First-principles data

At the r2SCAN meta-GGA level, the point defect Sᵢ in Nb₂Mo₂AlC₃ (space group P6₃/mmc, #194) shows a relaxation volume of one S interstitial of 10.9 Å^3 and a change in total cell magnetisation on addition of one sulfur atom of 0.00 μ_B.
According to r2SCAN meta-GGA, the point defect Sᵢ in Hf₃ZrN₄ (space group P6₃/mmc, #194) (remark: with one N atom pushed out of its site) has a relaxation volume of one S interstitial of 22.6 Å^3.
According to r2SCAN meta-GGA, the point defect Sᵢ in Li₅Sr₂Pd₅ (space group Pmmm, #47) (remark: with one Pd atom pushed out of its site) has a relaxation volume of one S interstitial of 10.6 Å^3.
At the r2SCAN meta-GGA level, interstitial S in Hf5Si3N (space group P63/mcm) (remark: with one N atom pushed out of its site) shows a relaxation volume of one S interstitial of 17.9 Å^3.
According to r2SCAN meta-GGA, interstitial S in Sc3RhO (space group Cmcm) (remark: with one O atom pushed out of its site) has a relaxation volume of one S interstitial of 27.3 Å^3.
At the r2SCAN meta-GGA level, the point defect Sᵢ in Hf₄CO (space group P2₁/c, #14) shows a relaxation volume of one S interstitial of 12.2 Å^3 and a change in total cell magnetisation on addition of one sulfur atom of 0.00 μ_B.
According to r2SCAN meta-GGA, interstitial S in Cu4Si (space group I4/m) has a relaxation volume of one S interstitial of 25.9 Å^3 and a change in total cell magnetisation on addition of one sulfur atom of 0.00 μ_B.
At the r2SCAN meta-GGA level, interstitial S in Ni3B (space group Pnma) (remark: with one B atom pushed out of its site) shows a relaxation volume of one S interstitial of 14.6 Å^3.
According to r2SCAN meta-GGA, the point defect Sᵢ in PtSi₆₄ (space group R3̄m, #166) has a relaxation volume of one S interstitial of 16.8 Å^3 and a change in total cell magnetisation on addition of one sulfur atom of 0.00 μ_B.
At the r2SCAN meta-GGA level, interstitial S in MgZr2N3 (space group Pnma) (remark: with one N atom pushed out of its site) shows a relaxation volume of one S interstitial of 18.4 Å^3.
At the r2SCAN meta-GGA level, the point defect Sᵢ in NiPdSi₂ (space group P2₁/m, #11) shows a relaxation volume of one S interstitial of 23.4 Å^3 and a change in total cell magnetisation on addition of one sulfur atom of 0.00 μ_B.
At the r2SCAN meta-GGA level, the point defect Sᵢ in Mo₃Zn₂N (space group P4₁32, #213) (remark: with one N atom pushed out of its site) shows a relaxation volume of one S interstitial of 24.9 Å^3.